First-principles data

| Formula | Symmetry | Theory | Result |
|---|---|---|---|
| IrFe | R-3m | r2SCAN meta-GGA | density of electronic states g(E) within roughly 0.4 eV on either side of the Fermi level 0.688 states/eV per atom; largest atomic spin magnetic moment 2.901 Bohr magnetons |
| Sb2Os2O7 | No. 227 | SevenNet-0 (machine-learned potential) | volume per atom 12.2 Å³/atom |